[DFT-r2SCAN] GaN (gallium(III) nitride), calcium-cadmium pair (Ca_Ga–Cd_Ga), most favourable atomic arrangement for each defect charge (remark: not checked against measurements): relaxation volume for q = -1, E_F at the VBM = 19.1 Å³, relaxation volume of the defect with charge -1, electron chemical potential at the CBM = 13.4 Å³, gradient of formation energy against tensile biaxial strain, (001) plane, charge -1, p-type limit (E_F at VBM) = -392 meV/%, strain derivative of the defect formation energy for uniaxial stress along [100] (tensile strain positive), charge state -1, E_F at the VBM, minimum over defect orientations = -137 meV/%, max. dE_f/dε over orientations (uniaxial stress ∥ [100], tensile ε > 0, q = -1, E_F = E_VBM) = -130 meV/%
[DFT-HSE06] HfO2 (Pca21), Y on Hf's site next to Y on Hf's site, in its lowest form at each charge (remark: not checked against measurements): Ω_rel at q = 0 = 18.3 Å³, biaxial strain coefficient of the formation energy, (001) plane, tensile strain positive, charge state q = 0 = -319 meV/%, strain derivative of the defect formation energy under uniaxial tension along [100], charge state 0 = -59 meV/%
[DFT-r2SCAN] Si (silicon), gold-chromium pair (Au_Si–Crᵢ), most favourable atomic arrangement for each defect charge: relaxation volume for q = -1, E_F at the VBM = 8.9 Å³, relaxation volume of the defect with charge -1, electron chemical potential at the CBM = 11.7 Å³, minimum dE_f/dε over defect orientations for biaxial tensile strain in the (001) plane, q = -1, E_F at the VBM = -108 meV/%, biaxial strain coefficient of the defect formation energy ((001) plane, tensile positive), highest value over all orientations, charge state -1, Fermi energy at the valence-band edge = -48 meV/%, strain derivative of the defect formation energy for uniaxial stress along [110] (tensile strain positive), charge state -1, E_F at the VBM, minimum over defect orientations = -55 meV/%, max. dE_f/dε over orientations (uniaxial stress ∥ [110], tensile ε > 0, q = -1, E_F = E_VBM) = 2 meV/%
[DFT-r2SCAN] InP (indium(III) phosphide), beryllium-phosphorus pair (Be_In–P_In), most favourable atomic arrangement for each defect charge: relaxation volume for q = +1, E_F at the VBM = -38.5 Å³, relaxation volume of the defect with charge +1, electron chemical potential at the CBM = -24.8 Å³, minimum dE_f/dε over defect orientations for biaxial tensile strain in the (001) plane, q = +1, E_F at the VBM = 147 meV/%, biaxial strain coefficient of the defect formation energy ((001) plane, tensile positive), highest value over all orientations, charge state +1, Fermi energy at the valence-band edge = 153 meV/%, strain derivative of the defect formation energy for uniaxial stress along [110] (tensile strain positive), charge state +1, E_F at the VBM, minimum over defect orientations = 69 meV/%, max. dE_f/dε over orientations (uniaxial stress ∥ [110], tensile ε > 0, q = +1, E_F = E_VBM) = 80 meV/%
[DFT-r2SCAN] TiSi₂ (titanium disilicide) (Fddd), boron-vacancy pair (Bᵢ–V_Ti), in a hole beside the vacant site, with a the shortest axis and c the longest (remark: another form has nearly the same energy): relaxation volume V_rel calculated with a supercell of 192 lattice sites = 2.4 Å³, minimum interatomic distance between the defect atom and Si = 1.96 Å, B defect to vacant-site-center distance = 2.77 Å, Bader charge of the B defect atom = -2.36 e
[DFT-r2SCAN] 4H-silicon carbide (P6₃mc), aluminum-magnesium pair (Al_Si–Mg_Si), most favourable atomic arrangement for each defect charge (remark: the pair may not be bound; not checked against measurements): relaxation volume for q = -2, E_F at the VBM = 11.4 Å³, relaxation volume of the defect with charge -2, electron chemical potential at the CBM = 10.7 Å³, gradient of formation energy against tensile biaxial strain, (001) plane, charge -2, p-type limit (E_F at VBM) = -246 meV/%, strain derivative of the defect formation energy for uniaxial stress along [100] (tensile strain positive), charge state -2, E_F at the VBM, minimum over defect orientations = -124 meV/%, max. dE_f/dε over orientations (uniaxial stress ∥ [100], tensile ε > 0, q = -2, E_F = E_VBM) = -85 meV/%
[DFT-HSE06] CaF₂ (calcium fluoride) (Fm3̄m), fluorine-fluorine pair (Fᵢ–Fᵢ), most favourable atomic arrangement for each defect charge (remark: the spin is unsure; not checked against measurements): relaxation volume for q = +1, E_F at the VBM = 20.8 Å³, relaxation volume of the defect with charge +1, electron chemical potential at the CBM = 33.0 Å³
[DD-r²SCAN] GaAs (gallium(III) arsenide), interstitial rhodium, most favourable atomic arrangement for each defect charge: relaxation volume for q = +1, E_F at the VBM = 10.4 Å³, relaxation volume of the defect with charge +1, electron chemical potential at the CBM = 28.7 Å³, gradient of formation energy against tensile biaxial strain, (001) plane, charge +1, p-type limit (E_F at VBM) = -56 meV/%, first derivative of the defect formation energy with respect to tensile strain, [110] uniaxial stress, q = +1, Fermi level pinned at the top of the valence band = -27 meV/%